We ran r2SCAN0 on Cd₂HgSe₄Zn [Ima2] and found that its theoretical band gap is 2.0 eV.
We ran DFT (r2SCAN) on Cd₃Hg₂S₄Te [R3m] ((101̄0) plane strained biaxially by +2.25%) and found that its theoretical band gap is 0.0 eV.
When Ba2Fe2O5 [P4/mmm] is calculated with DFT (r2SCAN) (remark: not the ground state), the theoretical band gap is 0.0 eV.
We ran DFT-PBEsol on HgNa₄P₂ [R3̄m] (uniaxial [0001] strain of +1.5%) and found that its theoretical band gap is 0.8 eV.
When Ag₂Cs₂Se₄Zr [C222] (C222 site ordering, fraction of unlike pairs = 100%) is calculated with hybrid DFT (HSE06), the theoretical band gap is 2.7 eV.
We ran hybrid DFT (HSE06) on Na2ScAsSe2S2 [P2/m] and found that its theoretical band gap is 1.8 eV.
When Sc4ZrFe5 [P4/mmm] (at 4 GPa) is calculated with PBEsol+DMFT, the theoretical band gap is 0.0 eV.
We ran DFT (r2SCAN) on Fe₂HfPd₉ [P4/mmm] and found that its theoretical band gap is 0.0 eV.
We ran rVV10 on Br₃C₂N [P2₁/c] (at 1.5 GPa) and found that its theoretical band gap is 2.3 eV.
We ran DFT-PBEsol on CoCuGe₂Sr [I4̄m2] (cell parameters taken from SrPdCuGe₂) and found that its theoretical band gap is 0.0 eV.
We ran DFT (r2SCAN) on ordered InP₀.₇₅As₀.₂₅ [R3m] and found that its theoretical band gap is 0.7 eV.
When Pb₃SSe₃Zn [Cm] (cell parameters taken from Pb₃CdSSe₃) is calculated with hybrid DFT (HSE06), the theoretical band gap is 1.2 eV.
When Sr2OsBiO6 [R-3] (on the lattice of Ba2OsBiO6) is calculated with evGW0@r2SCAN, the theoretical band gap is 1.7 eV.
When Mg₃Nb₆O₁₁ [P3̄m1] ((101̄0) plane strained biaxially by -0.75%) is calculated with DFT (r2SCAN), the theoretical band gap is 0.4 eV.
When Ag₂O [Imma] is calculated with DFT (r2SCAN), the theoretical band gap is 0.3 eV. When Ag2O (Pn-3m) is measured, the band gap is 1.2 eV (approximate value).
When Al₂Ga₅P₃Sb₄ [R3m] (ε_biax = +3% in the (0001) plane, all other strains zero) is calculated with DFT-PBEsol, the theoretical band gap is 0.0 eV.